DFT results

PBEsol run on Al diffusion along the Σ17 (410)[001] symmetric tilt grain boundary in fcc Cu (remark: the same calculation in r2SCAN missed its lab check) finished: E_segr vs the solute in its ground-state site in bulk Cu (<0 = bound) = -0.23 eV